DFT results

1. Cs3BiAs6Se12 (P-3, #147): DFT-LDA (remark: doubtful: it includes the strain energy of another functional's geometry) formation energy -0.37 eV per atom
2. magnesium cadmium indium selenide MgCdIn4Se8 (R3m, #160): DFT (PBEsol) formation energy -0.59 eV per atom
3. Fe6GaAl intermetallic (P4/mmm, #123): AM05 formation energy -0.16 eV per atom
4. Sr2SnGeP4 (I-4, #82): AM05 formation energy -0.54 eV per atom
5. PdCu5 (P-62m): PET-MAD-S 1.6 (machine-learned potential) formation energy -0.06 eV per atom
6. SrPtO3 (P63/mmc): DFT (PBEsol) formation energy -1.52 eV per atom
7. Fe3RhPt2 intermetallic (P3m1, #156): DFT (r2SCAN) formation energy 0.00 eV per atom
8. hafnium manganese phosphide HfMn2P2 (I4/mmm, #139): SevenNet-l3i5 (machine-learned potential) (remark: doubtful: it relaxed to a cell whose proportions differ from the given one's by over 8%) formation energy -0.85 eV per atom